Calculated properties

AMSET without the carriers' screening of phonons (r2SCAN's bands fitted to HSE06's, with spin-orbit coupling) predicts that AgCd2GaTe4 in I-42m (temperature: 300, bands: hse06, carriers: electrons, doping: 19) has a Seebeck coefficient calculated with AMSET at room temperature and an electron concentration of 10¹⁹ cm⁻³ of -75 μV/K, a maximum n-type power factor at room temperature (AMSET) of 4.0 μW/(cm K²), an n-type PF_max at room temperature (AMSET, best axis) of 4.0 μW/(cm K²), an n-type power factor anisotropy at room temperature (AMSET, best-axis peak over worst-axis value at the same doping) of 1.0 and a maximum figure of merit zT under electron doping at room temperature using an assumed lattice thermal conductivity of 0.11.